DFT results

Within HSE06 ΔSCF on r2SCAN geometries, an In atom (with a share of the trapped electrons; neighbours O at 2.10, 2.17, 2.31 and 2.33 Å; nearest metal Zn at 2.57 Å; 1.66 Å from the defect) at an O vacancy (charge 0; the missing O was bonded to 3 In and 1 Zn; nearest metals In at 1.7 Å, Zn at 1.7 Å, In at 2.3 Å, In at 2.6 Å and Ga at 3.6 Å) in a-InGaZnO$_{4}$ (remark: not checked against measurements; a learned potential made the glass) is found to have a core-electron binding energy shift ΔCEBE of In 3d from the In mean in the defect-free film of -0.39 eV.